Calculated properties

Calculations on (Lu, Nb):HfO₂, antipolar orthorhombic Pbca, Lu/(all cations) = 12.5%, Nb/(all cations) = 12.5% (zero stress, one Hf₂₄Lu₄Nb₄O₆₄ special quasirandom structure (SQS)) with HSE06 on r2SCAN+rVV10 geometries (remark: not checked against measurements) yield a HOMO energy relative to the polar Pca2_1 phase, anion-aligned of -0.07 eV and a CBO with respect to the polar Pca21 phase, aligned at the anions of -0.14 eV.

Calculations on tetragonal HfO₂ (P42/nmc) whose cation sites are 3.12% La and 3.12% Al and whose O sites are 1.56% vacant for charge compensation (zero stress, one Hf₃₀LaAlO₆₃ special quasirandom structure (SQS)) with HSE06 on r2SCAN+rVV10 geometries (remark: not checked against measurements; the tetragonal cell is distorted, and is tetragonal only on average) yield a HOMO energy relative to the polar Pca2_1 phase, anion-aligned of -0.03 eV and a CBO with respect to the polar Pca21 phase, aligned at the anions of 0.72 eV.